DFT results

HSE06 on r2SCAN geometries gives an O atom (bonded to 2 In and 2 Zn; 3.13 Å from the defect) at interstitial H (charge +1; as a hydroxyl; nearest metals Zn at 2.4 Å, Zn at 2.6 Å, In at 2.7 Å, Ga at 3.0 Å and In at 3.0 Å) in amorphous phase of InGaZnO<sub>4</sub> (270 K/ps quench) (remark: such values missed their lab check; a learned potential made the glass; includes a lasting rearrangement of the glass) a quadrupole coupling C_Q of ¹⁷O of 2.80 MHz.